Computed values

ωB97M-V/SMD//B3LYP-D4 run on HF-mediated oxidation of the Ge-H linkage of cluster GeH2(GeH3)-H (Ge model) by H2O2 in H2O, microsolvated by 3 additional waters, 1 M etchant with its components preassociated, oxidation in a single step (remark: this method missed its lab check; probably too high, as this functional overestimates saddles with a long O-O bond) finished: Gibbs energy of the transition state relative to the separated reactants (Ge-O forms, H-O forms, Ge-H breaks, O-O breaks and H transfer, 25 °C) = 152.0 kJ/mol